Calculations on PaVO5 (C2/c) with DFT (r2SCAN) yield a modulus of rigidity of 24 GPa and a Young's modulus of 58 GPa.
Calculations on LiZnGaSe3 (Cm) with r2SCAN+rVV10 yield a modulus of rigidity of 22 GPa and a Young's modulus of 58 GPa.
Calculations on YIn11Mo12O48 (Cmmm) with r2SCAN+U yield a modulus of rigidity of 85 GPa and a Young's modulus of 223 GPa.
With r2SCAN+rVV10, we obtain for LaPt4Ga6 (P-6m2) a modulus of rigidity of 44 GPa and a Young's modulus of 120 GPa.
With DFT (r2SCAN), we obtain for Zr15TiO32 (P1) a modulus of rigidity of 88 GPa and a Young's modulus of 228 GPa.
With r2SCAN+D4, we obtain for ErPSe4 (P-1) a modulus of rigidity of 11 GPa and a Young's modulus of 29 GPa.
With DFT (r2SCAN), we obtain for ZnAl2SnN4 (I-42m) a modulus of rigidity of 96 GPa and a Young's modulus of 245 GPa.
With DFT (r2SCAN), we obtain for Sc2BiTe (P63/mmc) a modulus of rigidity of 38 GPa and a Young's modulus of 96 GPa.
Calculations on Ti5Sn4 (P63/mcm) with DFT (r2SCAN) yield a modulus of rigidity of 69 GPa and a Young's modulus of 171 GPa.
Calculations on NbSe2 (C2/m) with r2SCAN+rVV10 yield a modulus of rigidity of 29 GPa and a Young's modulus of 71 GPa.
Calculations on CdIn2F4 (I4/mmm) with r2SCAN+rVV10 yield a modulus of rigidity of 23 GPa and a Young's modulus of 59 GPa.
With r2SCAN+rVV10, we obtain for Nb5Te4 (I4/m) a modulus of rigidity of 45 GPa and a Young's modulus of 117 GPa.
With DFT (r2SCAN), we obtain for Ta2NbAlB8 (P6/mmm) a modulus of rigidity of 165 GPa and a Young's modulus of 409 GPa.
Calculations on TiTaSi (Fmmm) with DFT (r2SCAN) yield a modulus of rigidity of 128 GPa and a Young's modulus of 314 GPa.
Calculations on LiUO3 (R3c) with DFT (r2SCAN) yield a modulus of rigidity of 59 GPa and a Young's modulus of 147 GPa.
Calculations on Ta5Ni8 (R-3m) with DFT (r2SCAN) yield a modulus of rigidity of 66 GPa and a Young's modulus of 181 GPa.